Q: What does r²SCAN + SOC give for n-type carriers in AgInP₂Se₆ (P3̄1c) (remark: The undoped crystal's own electrons and holes change the coefficient by 10 μV/K or more up to 10¹⁸ per cm³ at 900 K, and the second set's often at heavier doping and lower temperature too. Those values hang on the gap, and on giving electrons and holes the same relaxation time. r2SCAN usually makes a gap too narrow. HSE06 gives these bands a gap of 1.42 eV)?
A: The S (900 K, doping 1e+18 cm⁻³) is -435 μV K⁻¹, the S (900 K, doping 1e+19 cm⁻³) is -264 μV K⁻¹ and the S (900 K, doping 1e+20 cm⁻³) is -117 μV K⁻¹.

Task: estimate the HSE06 + SOC result for holes in Cu3AsS4 (I-42m).
Answer: S (900 K, doping 1e+18 cm⁻³) 185 μV K⁻¹, S (900 K, doping 1e+19 cm⁻³) 489 μV K⁻¹, S (900 K, doping 1e+20 cm⁻³) 333 μV K⁻¹ and S (900 K, doping 1e+21 cm⁻³) 151 μV K⁻¹